Computed values

- In6 O12 W1 [R-3]: r2SCAN meta-GGA mean linear expansion coefficient α at 100 K 3.1 ppm/°C, mean linear expansion coefficient α at 200 K 5.6 ppm/°C, mean linear expansion coefficient α at 300 K 6.9 ppm/°C, mean linear expansion coefficient α at 400 K 7.6 ppm/°C, mean linear expansion coefficient α at 500 K 8.0 ppm/°C, mean linear expansion coefficient α at 700 K 8.4 ppm/°C